Relaxed structures from a DFT study of interstitial H near the interface of Al2O3 on Ge(001)

They can include metastable forms and reference structures, such as a clean host or a free molecule. Learned potentials proposed many of the starting structures, and made any amorphous part.

A periodic cell (Al52Ge96H5O90, charge +1), relaxed in r2SCAN:
243
Lattice="11.3521 0 0 0 11.3521 0 0.9681 0.4424 29.8057" pbc="T T T"
O 8.584 8.709 0.073
Ge 5.047 10.576 0.435
Ge 2.078 1.954 0.53
Ge 4.412 4.21 0.514
Ge 7.511 1.414 0.682
Ge 10.609 4.876 0.737
Ge 1.096 6.531 0.804
Ge 7.493 7.44 0.855
Ge 9.92 9.699 0.88
Ge 3.378 0.323 1.905
Ge 6.002 2.918 1.929
Ge 0.313 3.034 1.926
Ge 3.093 5.737 1.966
Ge 5.859 8.804 1.987
Ge 8.873 5.848 2.122
Ge 0.272 8.462 2.082
Ge 8.799 0.056 2.188
Ge 1.776 10.123 3.229
Ge 4.485 7.259 3.337
Ge 10.298 1.555 3.392
Ge 7.354 4.406 3.38
Ge 4.658 1.593 3.518
Ge 1.773 4.308 3.476
Ge 10.213 7.231 3.636
Ge 7.358 10.005 3.553
Ge 0.376 0.139 4.782
Ge 8.814 2.974 4.792
Ge 5.947 5.856 4.785
Ge 3.102 8.686 4.773
Ge 6.001 0.129 4.927
Ge 3.177 2.948 4.915
Ge 0.333 5.747 4.889
Ge 8.791 8.649 4.985
Ge 1.743 1.524 6.294
Ge 7.428 1.571 6.289
Ge 4.57 4.435 6.264
Ge 10.223 4.362 6.266
Ge 7.354 7.202 6.311
Ge 1.715 7.25 6.254
Ge 4.53 10.055 6.258
Ge 10.266 10.117 6.262
Ge 8.847 0.159 7.705
Ge 0.287 2.954 7.68
Ge 5.984 3.002 7.677
Ge 3.144 5.839 7.681
Ge 8.809 5.785 7.686
Ge 0.29 8.66 7.678
Ge 5.943 8.652 7.691
Ge 3.147 11.46 7.703
Ge 4.561 1.562 9.099
Ge 10.245 1.567 9.136
Ge 1.704 4.402 9.089
Ge 7.408 4.382 9.116
Ge 4.547 7.243 9.117
Ge 10.207 7.238 9.101
Ge 1.715 10.059 9.103
Ge 7.384 10.076 9.098
Ge 5.993 0.167 10.533
Ge 3.09 2.943 10.512
Ge 8.803 2.964 10.543
Ge 5.995 5.83 10.493
Ge 11.647 5.836 10.519
Ge 3.11 8.642 10.518
Ge 8.782 8.649 10.534
Ge 11.675 11.494 10.511
Ge 4.544 4.404 11.831
Ge 10.247 4.381 11.921
Ge 4.514 10.089 11.893
Ge 10.226 10.109 11.89
Ge 1.683 1.53 12.011
Ge 7.42 1.55 12.003
Ge 7.362 7.224 11.986
Ge 1.691 7.271 11.975
Ge 5.913 3.025 13.288
Ge 3.156 5.789 13.275
Ge 5.888 8.695 13.333
Ge 11.551 2.928 13.411
Ge 8.845 5.781 13.353
Ge 11.616 8.761 13.361
Ge 3.109 11.413 13.414
Ge 8.94 11.515 13.405
Ge 4.626 1.481 14.711
Ge 1.773 4.339 14.67
Ge 7.409 4.329 14.749
Ge 10.271 7.261 14.733
Ge 7.387 10.093 14.67
Ge 4.426 7.27 14.754
Ge 10.065 1.737 15.029
Ge 1.591 10.136 14.961
Ge 6.185 6.054 15.931
Ge 6.422 0.507 15.985
Ge 11.801 5.858 16.002
Ge 8.579 8.478 16.039
Ge 3.074 2.776 16.069
Ge 2.715 8.336 16.245
Ge 11.769 0.542 16.394
Ge 7.853 2.511 16.36
O 7.457 7.163 16.682
O 1.722 1.827 17.021
H 10.915 5.15 17.021
O 1.588 6.971 17.016
O 6.327 3.248 17.351
H 5.905 11.509 17.368
O 9.156 9.28 17.541
O 3.532 3.494 17.62
O 3.516 9.073 17.585
O 5.612 5.868 17.655
O 11.144 11.246 17.891
O 8.59 2.324 18.041
O 6.455 9.07 18.142
Al 5.088 4.236 18.337
Al 1.686 2.931 18.539
Al 6.521 7.232 18.49
Al 10.684 9.668 18.516
O 1.376 4.76 18.668
Al 4.788 9.177 18.704
Al 1.041 7.018 18.839
O 0.749 8.741 18.787
Al 6.962 2.525 18.956
O 11.293 2.795 18.967
O 5.638 1.427 19.14
Al 8.057 9.262 19.11
O 10.757 6.271 19.363
O 7.972 7.432 19.449
Al 9.745 2.116 19.519
O 5.069 7.694 19.629
O 6.427 4.047 19.722
Al 11.155 4.498 19.833
O 4.143 4.864 19.778
O 9.716 9.146 19.922
O 4.508 10.409 19.945
O 7.532 10.691 20.017
Al 2.442 4.85 20.093
H 1.182 9.949 20.119
O 2.457 2.874 20.158
O 2.167 6.744 20.234
Al 5.944 11.497 20.178
O 7.988 1.952 20.344
Al 9.67 7.378 20.35
O 9.686 3.757 20.549
O 10.116 0.626 20.595
O 1.488 10.656 20.758
Al 5.345 4.461 21.042
O 0.962 4.799 21.228
Al 3.228 10.468 21.164
Al 8.314 0.357 21.42
Al 4.916 7.734 21.364
Al 11.526 0.383 21.618
Al 8.391 3.201 21.59
Al 1.2 6.512 21.725
O 11.082 7.44 21.722
Al 2.696 2.346 21.84
O 5.489 6.086 21.752
O 8.768 6.825 21.836
O 6.324 0.465 21.888
O 3.638 8.909 21.999
O 3.515 0.629 22.052
O 4.548 3.27 22.055
O 6.423 8.318 22.167
O 0.963 1.795 22.298
Al 7.113 6.58 22.318
O 7.384 4.416 22.39
O 8.768 1.74 22.568
O 8.423 10.337 22.733
Al 5.027 0.632 23.047
Al 10.001 7.086 23.07
O 11.274 10.825 23.135
O 1.82 6.515 23.319
Al 6.859 9.622 23.276
O 2.568 3.187 23.473
O 5.227 10.327 23.719
Al 4.284 3.425 23.819
Al 3.906 9.047 23.795
Al 0.897 2.643 24.028
O 7.389 6.388 24.048
Al 9.77 10.232 23.974
Al 7.141 4.53 24.18
O 10.444 5.776 24.199
O 9.957 8.438 24.191
O 4.874 1.813 24.33
Al 8.887 1.831 24.285
O 10.331 2.868 24.416
O 4.492 7.586 24.417
O 5.314 4.731 24.538
Al 1.076 10.886 24.536
O 7.393 2.744 24.609
Al 0.884 5.891 24.588
O 2.65 10.014 24.621
O 1.342 1.198 25.044
O 7.161 9.021 24.957
O 9.07 11.559 24.991
O 0.9 4.224 25.148
Al 10.017 4.391 25.383
Al 4.954 6.307 25.46
Al 7.704 7.369 25.473
O 11.268 10.022 25.568
O 8.227 4.68 25.711
Al 10.775 8.215 25.928
O 12.133 6.979 25.995
Al 5.238 1.446 26.075
O 6.632 11.678 26.2
Al 7.37 3.216 26.389
Al 6.488 9.929 26.388
Al 3.279 10.135 26.388
O 3.772 0.561 26.452
O 6.376 6.815 26.531
O 9.129 7.565 26.46
O 2.812 3.089 26.638
O 3.799 5.862 26.718
Al 8.462 11.645 26.745
Al 2.171 1.426 26.752
O 8.573 2.106 26.927
O 5.725 2.942 26.858
Al 0.953 3.824 26.932
O 10.501 4.029 27.042
O 2.789 8.494 26.959
O 4.911 9.574 26.974
Al 2.181 6.818 27.24
O 1.744 10.954 27.227
O 8.006 9.923 27.367
Al 11.328 10.529 27.436
O 11.994 2.153 27.479
Al 3.479 4.34 27.627
O 10.803 8.852 27.65
O 10.057 11.708 27.566
Al 10.203 2.246 27.773
O 1.791 5.083 27.841
Al 9.073 8.615 27.994
Al 6.43 6.789 28.336
Al 3.902 8.582 28.452
O 6.279 5.155 28.919
O 8.04 7.429 28.927
H 5.563 10.531 28.892
O 2.652 1.349 28.99
O 2.571 7.301 28.96
Al 2.174 11.031 29.008
O 5.277 7.773 29.091
H 10.997 5.045 29.169
O 11.812 10.769 29.305
O 9.658 2.569 29.433
O 3.966 3.77 29.372
O 3.33 9.901 29.458
O 7.351 0.737 29.659

A periodic cell (Al52Ge96H5O90, charge -1), relaxed in r2SCAN:
243
Lattice="11.3521 0 0 0 11.3521 0 0.9681 0.4424 29.8057" pbc="T T T"
O 8.529 8.745 0.077
Ge 5.024 10.583 0.425
Ge 2.062 1.955 0.525
Ge 4.402 4.231 0.496
Ge 7.482 1.428 0.695
Ge 10.596 4.891 0.739
Ge 1.082 6.547 0.826
Ge 7.465 7.448 0.841
Ge 9.882 9.709 0.885
Ge 3.359 0.329 1.896
Ge 5.982 2.943 1.926
Ge 0.297 3.038 1.914
Ge 3.082 5.744 1.969
Ge 5.834 8.809 1.974
Ge 8.851 5.863 2.109
Ge 0.243 8.479 2.085
Ge 8.777 0.071 2.195
Ge 1.756 10.141 3.223
Ge 4.472 7.271 3.336
Ge 10.284 1.568 3.391
Ge 7.339 4.424 3.376
Ge 4.636 1.608 3.506
Ge 1.756 4.309 3.468
Ge 7.334 10.01 3.544
Ge 10.185 7.24 3.631
Ge 0.366 0.155 4.783
Ge 8.803 2.993 4.784
Ge 5.938 5.874 4.786
Ge 3.091 8.708 4.76
Ge 5.981 0.142 4.911
Ge 3.162 2.959 4.912
Ge 0.312 5.755 4.873
Ge 8.771 8.662 4.98
Ge 1.698 7.269 6.215
Ge 1.734 1.539 6.298
Ge 7.414 1.583 6.265
Ge 10.212 4.375 6.267
Ge 4.556 4.452 6.256
Ge 7.344 7.219 6.316
Ge 4.518 10.075 6.256
Ge 10.253 10.127 6.253
Ge 3.119 5.87 7.647
Ge 3.143 0.129 7.71
Ge 8.834 0.18 7.682
Ge 0.281 2.972 7.683
Ge 5.978 3.011 7.66
Ge 8.806 5.803 7.69
Ge 0.287 8.666 7.655
Ge 5.937 8.677 7.691
Ge 4.567 1.586 9.105
Ge 10.229 1.573 9.123
Ge 1.7 4.444 9.073
Ge 7.394 4.389 9.101
Ge 10.229 7.247 9.098
Ge 4.51 7.27 9.088
Ge 1.702 10.066 9.084
Ge 7.39 10.106 9.092
Ge 5.947 5.837 10.437
Ge 6.003 0.189 10.54
Ge 3.105 3.014 10.485
Ge 8.802 2.981 10.531
Ge 11.657 5.848 10.547
Ge 3.095 8.668 10.515
Ge 8.823 8.686 10.501
Ge 11.66 11.494 10.489
Ge 7.344 7.247 11.841
Ge 1.681 1.584 11.912
Ge 10.237 4.376 11.941
Ge 4.534 4.457 11.868
Ge 4.508 10.119 11.884
Ge 10.261 10.111 11.925
Ge 7.435 1.583 12.016
Ge 1.705 7.295 12.003
Ge 8.744 5.808 13.242
Ge 5.912 8.656 13.233
Ge 5.932 3.077 13.302
Ge 3.083 11.524 13.324
Ge 11.569 2.881 13.411
Ge 3.181 5.866 13.353
Ge 11.667 8.773 13.428
Ge 8.951 11.522 13.415
Ge 1.735 4.363 14.648
Ge 10.13 7.263 14.609
Ge 7.347 10.093 14.581
Ge 4.622 1.534 14.686
Ge 7.431 4.363 14.772
Ge 4.48 7.4 14.8
Ge 1.793 10.163 14.936
Ge 10.149 1.633 15.116
Ge 11.455 5.691 15.831
Ge 6.418 0.51 15.933
Ge 6.224 6.116 15.946
Ge 8.564 8.567 15.999
Ge 3.879 9.491 16.038
Ge 3.083 2.841 16.067
Ge 7.964 2.468 16.331
Ge 0.613 0.432 16.488
H 10.593 4.756 16.716
O 7.464 7.245 16.692
O 0.924 6.876 16.843
O 1.779 1.907 17.071
H 5.952 11.533 17.341
O 6.378 3.132 17.389
O 9.098 9.476 17.379
O 3.572 3.551 17.645
O 5.77 5.845 17.703
O 3.444 9.037 17.761
O 11.719 11.026 18.048
O 8.719 2.313 18.053
O 6.477 9.135 18.232
Al 5.253 4.219 18.373
Al 0.86 6.645 18.521
Al 6.618 7.308 18.521
H 2.136 8.601 18.455
Al 1.86 3.094 18.562
Al 4.818 9.145 18.805
O 1.639 5.035 18.858
Al 7.064 2.403 18.959
O 11.437 2.989 19.013
O 1.317 8.345 19.019
Al 8.333 9.341 18.966
O 5.794 1.269 19.25
Al 11.656 9.855 19.343
O 10.734 6.162 19.417
O 8.145 7.553 19.406
Al 9.876 2.179 19.516
O 5.114 7.633 19.642
O 6.637 3.939 19.749
O 4.38 4.755 19.833
O 10.113 9.103 19.815
O 4.511 10.38 20.023
Al 11.239 4.511 20.064
O 7.733 10.615 20.069
O 2.518 2.97 20.227
Al 6.065 11.296 20.25
O 8.129 1.844 20.34
Al 2.717 4.891 20.329
Al 9.761 7.4 20.346
O 10.29 0.631 20.55
O 9.788 3.692 20.69
O 1.382 10.653 20.684
Al 5.634 4.396 21.137
O 2.944 6.561 21.071
Al 3.123 10.461 21.136
O 1.085 4.901 21.336
Al 4.534 7.45 21.306
Al 8.575 11.633 21.359
Al 8.412 3.088 21.592
Al 11.642 0.412 21.661
O 11.206 7.358 21.742
O 5.649 6.081 21.758
O 8.79 6.956 21.844
Al 2.744 2.373 21.882
Al 1.413 6.547 21.966
O 3.511 8.955 22.033
O 6.306 11.514 22.028
O 3.461 0.632 22.057
O 4.585 3.267 22.076
O 6.262 8.482 22.145
O 0.986 1.866 22.333
Al 7.081 6.945 22.307
O 7.287 4.184 22.355
O 8.841 1.644 22.574
O 8.533 10.305 22.691
Al 4.936 0.585 23.086
Al 10.065 7.082 23.07
Al 6.788 9.845 23.13
O 11.301 10.86 23.166
O 2.593 3.227 23.512
O 1.767 6.651 23.62
Al 4.314 3.437 23.826
Al 3.874 9.043 23.784
O 5.13 10.354 23.881
O 7.414 6.411 23.974
Al 9.786 10.226 23.992
Al 0.916 2.667 24.063
Al 7.133 4.554 24.111
O 10.407 5.761 24.242
O 10.028 8.43 24.195
O 4.848 1.81 24.337
Al 8.883 1.809 24.286
O 10.313 2.866 24.439
O 4.46 7.571 24.398
O 5.325 4.744 24.543
O 7.393 2.731 24.589
Al 1.068 10.894 24.578
Al 12.151 5.894 24.749
O 2.606 9.995 24.657
O 7.162 9.095 24.855
O 9.044 11.546 25.008
O 1.336 1.213 25.073
O 0.888 4.209 25.201
Al 9.955 4.372 25.403
Al 7.665 7.441 25.391
Al 4.923 6.314 25.452
O 11.23 10.049 25.597
O 8.178 4.685 25.685
Al 10.738 8.235 25.959
Al 5.192 1.449 26.078
O 12.035 6.958 26.157
O 6.596 11.708 26.195
Al 7.323 3.216 26.346
Al 6.442 9.95 26.291
O 9.067 7.616 26.429
Al 3.261 10.125 26.384
O 3.741 0.556 26.477
O 6.36 6.857 26.484
O 2.781 3.075 26.676
O 3.785 5.858 26.729
Al 2.144 1.419 26.79
O 5.677 2.958 26.838
Al 8.412 11.657 26.751
O 8.525 2.124 26.94
Al 0.927 3.814 26.978
O 2.773 8.485 26.974
O 4.896 9.574 26.962
O 10.466 4.032 27.062
O 1.71 10.947 27.241
Al 2.161 6.813 27.286
O 7.936 9.939 27.34
O 11.951 2.144 27.51
Al 11.283 10.552 27.457
Al 3.479 4.331 27.63
O 10.001 11.721 27.594
O 10.736 8.884 27.672
Al 10.155 2.255 27.788
O 1.788 5.069 27.877
Al 9.004 8.647 27.971
Al 6.415 6.804 28.292
Al 3.898 8.59 28.447
O 6.246 5.169 28.881
O 8.019 7.436 28.91
H 5.55 10.547 28.874
O 2.63 1.342 28.987
O 2.569 7.305 28.985
Al 2.15 11.022 29.014
O 5.271 7.777 29.078
H 10.985 5.076 29.168
O 11.785 10.782 29.317
O 9.627 2.591 29.448
O 3.965 3.763 29.371
O 3.316 9.901 29.46
O 7.328 0.753 29.662

A periodic cell (Al52Ge96H5O90, charge -1), relaxed in r2SCAN:
243
Lattice="11.3521 0 0 0 11.3521 0 0.9681 0.4424 29.8057" pbc="T T T"
O 8.529 8.755 0.086
Ge 5.029 10.588 0.426
Ge 2.069 1.961 0.529
Ge 4.405 4.235 0.494
Ge 7.486 1.432 0.695
Ge 10.603 4.895 0.742
Ge 1.087 6.553 0.827
Ge 7.469 7.456 0.849
Ge 9.886 9.717 0.886
Ge 3.368 0.335 1.897
Ge 5.989 2.95 1.926
Ge 0.307 3.047 1.919
Ge 3.09 5.754 1.968
Ge 5.841 8.82 1.98
Ge 8.859 5.87 2.11
Ge 0.252 8.488 2.084
Ge 8.786 0.08 2.197
Ge 1.768 10.148 3.224
Ge 4.483 7.279 3.337
Ge 10.296 1.576 3.393
Ge 7.35 4.431 3.376
Ge 4.647 1.615 3.507
Ge 1.767 4.321 3.471
Ge 7.345 10.019 3.547
Ge 10.195 7.248 3.63
Ge 0.381 0.164 4.783
Ge 8.816 3.002 4.785
Ge 5.951 5.883 4.786
Ge 3.103 8.715 4.76
Ge 5.996 0.154 4.914
Ge 3.175 2.968 4.912
Ge 0.323 5.768 4.876
Ge 8.785 8.67 4.981
Ge 1.712 7.28 6.218
Ge 1.748 1.549 6.3
Ge 7.431 1.595 6.268
Ge 10.226 4.385 6.268
Ge 4.571 4.462 6.254
Ge 7.361 7.226 6.317
Ge 4.533 10.086 6.254
Ge 10.271 10.134 6.25
Ge 3.127 5.871 7.644
Ge 3.161 0.141 7.713
Ge 8.857 0.19 7.678
Ge 0.297 2.984 7.687
Ge 5.994 3.026 7.658
Ge 8.825 5.813 7.695
Ge 0.309 8.681 7.657
Ge 5.952 8.686 7.688
Ge 4.583 1.607 9.105
Ge 10.249 1.582 9.124
Ge 1.719 4.446 9.087
Ge 7.411 4.399 9.104
Ge 4.517 7.277 9.073
Ge 10.263 7.253 9.097
Ge 1.719 10.084 9.092
Ge 7.416 10.112 9.08
Ge 5.946 5.846 10.424
Ge 6.032 0.206 10.519
Ge 11.687 0.169 10.504
Ge 3.112 3.005 10.514
Ge 8.823 2.987 10.534
Ge 3.114 8.674 10.51
Ge 8.846 8.687 10.488
Ge 11.683 5.855 10.558
Ge 7.353 7.254 11.808
Ge 4.536 10.139 11.85
Ge 10.263 4.376 11.943
Ge 4.538 4.473 11.873
Ge 10.277 10.122 11.909
Ge 1.699 1.583 11.978
Ge 7.454 1.588 12.017
Ge 1.736 7.305 12.013
Ge 8.734 5.807 13.197
Ge 5.979 8.724 13.188
Ge 5.941 3.078 13.296
Ge 3.226 5.894 13.382
Ge 11.683 8.794 13.412
Ge 3.137 11.489 13.352
Ge 8.983 11.537 13.414
Ge 11.61 2.931 13.467
Ge 10.118 7.268 14.536
Ge 7.393 10.106 14.592
Ge 4.637 1.544 14.699
Ge 1.755 4.439 14.734
Ge 7.465 4.337 14.76
Ge 4.634 7.445 14.759
Ge 1.867 10.102 14.957
Ge 10.189 1.612 15.139
Ge 11.271 5.624 15.827
Ge 6.44 0.515 15.933
Ge 6.296 6.102 15.942
Ge 8.597 8.551 15.996
Ge 3.084 2.845 16.086
Ge 2.698 8.077 16.17
Ge 7.984 2.454 16.346
Ge 0.661 0.379 16.519
H 10.377 4.555 16.492
O 7.542 7.205 16.705
O 11.67 6.859 16.999
O 1.776 1.911 17.09
H 5.921 11.49 17.309
O 6.396 3.141 17.375
O 9.097 9.488 17.37
O 3.581 3.558 17.653
O 5.768 5.857 17.682
O 3.315 8.988 17.79
O 8.711 2.293 18.07
O 6.413 9.113 18.121
O 11.753 10.957 18.063
Al 5.25 4.23 18.366
H 2.49 8.697 18.402
Al 6.609 7.325 18.506
Al 1.83 3.125 18.568
Al 0.756 6.657 18.621
Al 4.789 9.138 18.743
O 1.63 5.067 18.841
Al 7.045 2.398 18.958
O 11.412 3.001 19.041
Al 8.379 9.343 18.971
O 1.313 8.271 19.103
O 5.768 1.266 19.221
Al 11.697 9.747 19.348
O 8.111 7.582 19.423
Al 9.856 2.166 19.545
O 10.656 6.103 19.532
O 5.096 7.651 19.622
O 6.615 3.936 19.74
O 4.37 4.776 19.82
O 10.094 9.098 19.828
O 4.468 10.375 19.957
O 7.699 10.601 20.04
Al 11.195 4.486 20.138
O 2.503 2.994 20.222
Al 6.031 11.287 20.215
Al 2.706 4.917 20.319
O 8.084 1.832 20.351
Al 9.73 7.399 20.382
O 10.249 0.63 20.566
O 1.365 10.64 20.69
O 9.767 3.642 20.751
Al 5.613 4.403 21.128
O 2.95 6.56 21.099
Al 3.105 10.459 21.115
O 1.084 4.912 21.349
Al 4.531 7.462 21.294
Al 8.529 11.618 21.357
Al 8.368 3.058 21.619
Al 11.619 0.394 21.65
O 5.642 6.085 21.742
O 11.193 7.377 21.779
Al 2.725 2.376 21.868
O 8.768 6.962 21.872
O 3.453 0.634 22.03
Al 1.407 6.568 21.974
O 3.513 8.968 22.023
O 6.278 11.498 21.996
O 4.564 3.273 22.065
O 6.235 8.477 22.146
O 0.968 1.854 22.32
Al 7.059 6.944 22.319
O 7.256 4.176 22.362
O 8.784 1.614 22.591
O 8.503 10.29 22.687
Al 4.921 0.585 23.067
Al 10.05 7.085 23.09
Al 6.764 9.836 23.131
O 11.274 10.853 23.165
O 2.575 3.216 23.505
O 1.759 6.655 23.632
Al 4.295 3.438 23.816
Al 3.863 9.046 23.776
O 5.119 10.362 23.878
O 7.387 6.407 23.986
Al 9.759 10.222 23.987
Al 0.898 2.66 24.051
Al 7.111 4.55 24.119
O 9.999 8.432 24.213
O 4.84 1.81 24.321
Al 8.862 1.801 24.298
O 10.393 5.761 24.253
O 10.293 2.861 24.432
O 4.452 7.58 24.402
O 5.304 4.743 24.542
O 7.376 2.729 24.601
Al 1.051 10.885 24.57
O 2.593 9.994 24.65
Al 12.14 5.891 24.753
O 7.144 9.092 24.859
O 9.03 11.536 25.015
O 1.32 1.206 25.063
O 0.872 4.202 25.195
Al 9.943 4.366 25.403
Al 7.654 7.441 25.399
Al 4.913 6.317 25.451
O 11.229 10.043 25.604
O 8.166 4.683 25.691
Al 10.727 8.234 25.968
Al 5.184 1.45 26.065
O 12.022 6.953 26.165
O 6.586 11.708 26.197
Al 6.43 9.951 26.294
Al 7.312 3.217 26.357
O 9.055 7.615 26.441
Al 3.25 10.123 26.377
O 3.731 0.556 26.461
O 6.349 6.86 26.49
O 2.773 3.073 26.666
O 3.778 5.856 26.728
Al 2.134 1.416 26.77
O 5.661 2.958 26.839
Al 8.401 11.653 26.758
O 8.516 2.121 26.943
Al 0.921 3.81 26.973
O 2.763 8.484 26.972
O 4.884 9.577 26.968
O 10.459 4.025 27.061
O 1.708 10.95 27.241
Al 2.155 6.81 27.285
O 7.923 9.939 27.346
O 11.947 2.138 27.503
Al 11.279 10.552 27.456
Al 3.476 4.325 27.622
O 9.994 11.718 27.595
O 10.727 8.886 27.679
Al 10.15 2.251 27.786
O 1.784 5.063 27.874
Al 8.995 8.65 27.976
Al 6.411 6.808 28.297
Al 3.892 8.594 28.443
O 6.254 5.171 28.883
O 8.013 7.444 28.922
H 5.549 10.548 28.878
O 2.629 1.348 28.996
O 2.566 7.304 28.983
Al 2.15 11.029 29.012
O 5.263 7.778 29.08
H 10.992 5.074 29.172
O 11.784 10.788 29.315
O 9.631 2.592 29.447
O 3.967 3.767 29.369
O 3.31 9.902 29.46
O 7.333 0.757 29.662
